Task: estimate the DFT (r2SCAN) result for an O atom (bonded to 2 In and 1 Ga; 3.99 Å from the defect) at interstitial H (charge +1; as a hydroxyl; nearest metals In at 2.4 Å, Ga at 2.4 Å, Ga at 2.5 Å, In at 2.6 Å and In at 3.8 Å) in amorphous In-Ga oxide (In:Ga = 1:1) (remark: such values missed their lab check; a learned potential made the glass).
Answer: quadrupole coupling C_Q of ¹⁷O 6.28 MHz and field-gradient asymmetry η 0.37

Task: estimate the optB86b-vdW on r2SCAN geometries result for the Sb_Ni defect in AlNi (Pm-3m, no. 221) (rich limits from the elemental reference phases or the onset of spontaneous vacancy formation, neglecting secondary compound phases) (remark: not checked against measurements; may not be converged with the cell's size).
Answer: solution energy (Ni-rich, Sb from bulk Sb) 4.04 eV and solution energy (Al-rich, Sb from bulk Sb) 2.98 eV

Q: What does rev-vdW-DF2 give for an ordered monolayer of the phosphonic acid C8H19O3P (R-PO(OH)2 → RPO3* + H2, R = octyl) on bare Ir(111) (3.93 molecules per nm², 1 per cell) (remark: not checked against measurements)?
A: The work function of the uncoated surface is 5.78 eV.

Task: estimate the HSE06 on r2SCAN geometries result for a Zn atom (bonded to 4 O; 3.17 Å from the defect) at an O vacancy with one H 2.6 Å away (charge -1; as H on metal; the missing O was bonded to 3 In; the metals nearest to the vacant site are In at 1.9 Å, In at 2.2 Å, In at 2.3 Å, In at 2.9 Å and Zn at 3.2 Å) in amorphous In-Ga-Zn oxide (In:Ga:Zn = 10:1:1) (remark: such values missed their lab check; a learned potential made the glass; it may ionize in a larger cell; metals trap two of the electrons, and in HSE06 such forms are almost never as stable as charge +1).
Answer: quadrupole coupling C_Q of ⁶⁷Zn -19.0 MHz

Task: estimate the DFT (PBEsol) result for the band of the torsion of OH bonded to Ga (mixed with the bend of OH bonded to In and Zr; 2 modes per cell) at the reacting site after the step O-ZrCl3* + H2O → O-ZrCl2(OH)* + HCl (earlier: ZrCl4 binds at O-H and loses Cl as HCl) on OH-terminated amorphous InGaZnO4 (6.9 OH nm⁻²) (cell area 1.2 nm²) (remark: such values missed their lab check in r2SCAN+rVV10; one small patch, and a learned potential made the glass; other bonds also changed, which the equation doesn't show; the product may have lower forms).
Answer: harmonic wavenumber (intensity-weighted mean) 551 cm-1

Q: What does DFT (r2SCAN) give for a Ga atom (bonded to 4 O; 3.57 Å from the defect) at interstitial H (charge +1; as a hydroxyl; nearest metals Ga at 2.4 Å, Ga at 2.6 Å, Zn at 2.6 Å, Ga at 2.6 Å and Zn at 3.2 Å) in amorphous Ga-Zn-O with Ga:Zn = 2:1 (remark: not checked against measurements; a learned potential made the glass; without the cell's charged background, about 0.2 eV higher per unit of positive charge; with the core hole its sign may differ)?
A: The initial-state Ga 1s binding-energy shift (relative to its element's mean in the defect-free film) is 0.20 eV and the initial-state Ga 1s binding-energy shift (relative to the same atom without the defect) is 0.26 eV.

Q: What does HSE06 ΔSCF on r2SCAN geometries give for an In atom (neighbours O at 2.05, 2.17, 2.20, 2.22 and 2.26 Å; nearest metal Zn at 3.29 Å; 2.57 Å from the defect) at interstitial H (charge +1; as a hydroxyl; nearest metals In at 2.5 Å, In at 2.6 Å, Ga at 2.6 Å, Zn at 2.7 Å and In at 2.7 Å) in amorphous oxide with a metal composition of In:Ga:Zn = 2:1:3 (remark: not checked against measurements; a learned potential made the glass; without the cell's charged background, about 0.2 eV higher per unit of positive charge)?
A: The core-level In 3d binding-energy shift (relative to its element's mean in the defect-free film) is 0.37 eV.

Task: estimate the LDA + Kubo-Greenwood on PBEsol geometries result for site-exchange disorder in AlOs (Pm-3m, no. 221) (LRO parameter S = 0.75 (S = 1 ordered, S = 0 random), ferromagnetic starting moments, static lattice, direction-averaged, two-current model with spin channels in parallel) (remark: not checked against measurements; spin mixing could raise it; spin-orbit coupling, which is left out, would probably raise it; relaxed without spin).
Answer: residual resistivity 143 μΩ cm

Task: estimate the LC-ωPBE-D3(BJ)/SMD//B3LYP-D4 result for Si-O scission by HF2⁻(aq) in SiF3-OTi(OH)3 (Ti silicate cluster) (extra explicit waters: 3, etchant: 1 M, mechanism: associative) (remark: this method missed its lab check; includes the metal's uptake of water; the metal may hold too few waters; forms with a further bridge, which can be much lower, were left out).
Answer: Gibbs energy of the third intermediate relative to the separated reactants (adduct, 25 °C) -45.9 kJ/mol, Gibbs energy of the fourth transition state relative to the separated reactants (Si-O breaks, 25 °C) 9.0 kJ/mol and Gibbs energy of the product complex relative to the separated reactants (25 °C) -33.0 kJ/mol

Q: What does HISS give for S on N's site with added H near the interface of Al2O3 on GaN(0001) (4.1 Å from the Al2O3/Ga-face GaN(0001) interface (interface 1), on the GaN side) (remark: one site in one model; a metastable level in HSE06; the same calculation in HSE06 missed its lab check)?
A: The transition level above valence band of GaN (+1/0) is 2.04 eV.

Task: estimate the DFT (r2SCAN) result for the Tc_Si defect in alpha-quartz O2Si (P3221, no. 154) (total spin moment of 1 μB in the +2 charge state and 2 μB in the +1 charge state) (remark: such barriers missed their lab check, and real ones can be far lower).
Answer: classical capture barrier from the configuration-coordinate curves (hole capture at charge +1) 0.21 eV

Task: estimate the result of a mean-field microkinetic model on r2SCAN+rVV10//rev-vdW-DF2 (worse than guessing on published processes) for thermal atomic layer deposition of Ni2Al3 from NiCl2 followed by AlH(CH3)2 on the Al-terminated Ni2Al3(10-11) surface (doses: 10 Pa for 2 s then 100 Pa for 10 s, with 5 s purges) (remark: this model missed its lab check; growth may be false or begin too cold, as the functionals may put it too far downhill; growth from the precursor alone may be false; growth, with solid Al4C3 favoured; the co-reactant alone keeps depositing its own metal).
Answer: net Al growth per cycle (100 °C) 9.6 atoms/nm² and net Ni growth per cycle (100 °C) 6.4 atoms/nm²

Q: What does hybrid DFT (HSE06) give for La on Hf's site next to P on Si's site in HfSiO4 (I41/amd) (in its lowest form at each charge) (remark: its two charges lie on unlike sites or axes; not checked against measurements)?
A: The transition level above valence band (0/-2) is 5.96 eV, the pressure coefficient of the transition level's height above the valence band (0/-2) is 23 meV/GPa and the pressure coefficient of the transition level's depth below the conduction band (0/-2) is 2 meV/GPa.

Q: What does r2SCAN ΔSCF give for an In atom (with a share of the trapped electrons; neighbours O at 2.15, 2.15, 2.23, 2.25 and 2.33 Å; nearest metal In at 3.07 Å; 2.63 Å from the defect) at interstitial H (charge -1; as a hydroxyl; nearest metals In at 2.6 Å, In at 2.6 Å, Ga at 2.8 Å, Ga at 2.9 Å and In at 2.9 Å) in amorphous In-Ga oxide (In:Ga = 2:1) (remark: not checked against measurements; a learned potential made the glass; it may ionize in a larger cell; metals trap two of the electrons, and in HSE06 such forms are almost never as stable as charge +1; includes a lasting rearrangement of the glass; without the cell's charged background, about 0.2 eV higher per unit of positive charge)?
A: The core-level In 3d binding-energy shift (relative to its element's mean in the defect-free film) is -0.54 eV.

Q: What does LAK on r2SCAN geometries give for an O atom (bonded to 3 Ga at 1.86 to 1.92 Å) in amorphous oxide with a metal composition of In:Ga:Zn = 1:4:1 (defect-free quenched configuration #3) (remark: such values missed their lab check; a learned potential made the glass)?
A: The quadrupole coupling C_Q of ¹⁷O is 5.51 MHz.

Q: What does RPBE on r2SCAN geometries give for a single interstitial Si atom in a-Pd80Si20 (initially placed in the largest voids and relaxed, averaged over sites) (remark: not checked against measurements; a learned potential made the glass)?
A: The solution energy (against bulk Si) is -1.06 eV.